Ac2IrBr (space group R-3m); r2SCAN+rVV10; formation energy: -1.34 eV/atom
tetragonal TmCuAs2 (space group P4/nmm, No. 129); DFT-r2SCAN; centre of gravity of the occupied As 4p states with respect to the Fermi energy: -3.40 eV
tetragonal Mg2HfPt9 (space group P4/mmm, No. 123); DFT-r2SCAN; unscreened Drude plasma frequency ħω_p: 4.83 eV; minimum Drude plasma frequency over polarization directions: 4.14 eV; lowest plasmon energy ħω_pl: 21.33 eV; absorptance averaged over the solar spectrum in the opaque limit: 39 %; visible light transmittance of a 10 nm film: 12 %; width of the hyperbolic frequency range: 0.00 eV
orthorhombic Pt3AgZn4 (space group Pmmm, No. 47); DFT-r2SCAN; partial DOS of Pt 5d states at EF per eV and Pt atom: 0.20; partial DOS of Ag 4d states at EF per eV and Ag atom: 0.030; partial DOS of Zn 3d states at EF per eV and Zn atom: 0.008
trigonal Sr3RhTi2O9 (space group P-3m1, No. 164); DFT-r2SCAN; ωp: 1.55 eV; √⟨v_F²⟩: 2.03 ×10⁵ m/s; product of resistivity and mean free path: 43.7 ×10⁻¹⁶ Ω m²; minimum plasma frequency: 0.80 eV; maximum plasma frequency: 1.81 eV; ρ × λ (best axis): 32.0 ×10⁻¹⁶ Ω m²
rhombohedral Ni3Cr2Sb(PO4)6 (space group R3, No. 146); r2SCAN+U; bulk resistivity times mean free path along the axis where the product is largest: 255 ×10⁻¹⁶ Ω m²; transport spin polarisation: 100 %
rhombohedral Ta2NbCo9 (space group R-3m, No. 166); DFT-r2SCAN; net magnetic moment μ: 0.47 μ_B/atom
rhombohedral lithium hexafluorotantalate (space group R-3, No. 148); DFT-r2SCAN; absolute value of the nuclear quadrupole coupling constant of tantalum: 53.8 MHz; highest-frequency Ta NQR line: 11.5 MHz; electric field gradient Vzz at F: 4.98 ×10²¹ V/m²; asymmetry parameter of the electric field gradient at F: 0.09
orthorhombic Ba3BiP (space group Pnma, No. 62); DFT-HSE06; calculated bandgap energy: 1.24 eV
orthorhombic Ti6Ru5Ir (space group Immm, No. 71); DFT-r2SCAN; atomic volume: 14.4 Å3/atom
BaAu3As3 (space group Pm-3n); r2SCAN+rVV10; ratio of absorption cross-section to particle volume for a small sphere suspended in water at wavelengths of 400 to 700 nm: 19 μm²/μm³; ratio of absorption cross-section to particle volume for a small sphere suspended in water at wavelengths of 700 to 1350 nm: 4.8 μm²/μm³
monoclinic GaNb(PO4)2(SO4) (space group Cc, No. 9); DFT-r2SCAN; ⟨q_Bader⟩(Ga): 2.20 e; ⟨q_Bader⟩(Nb): 3.00 e; ⟨q_Bader⟩(P): 3.92 e; ⟨q_Bader⟩(S): 4.17 e; ⟨q_Bader⟩(O): -1.43 e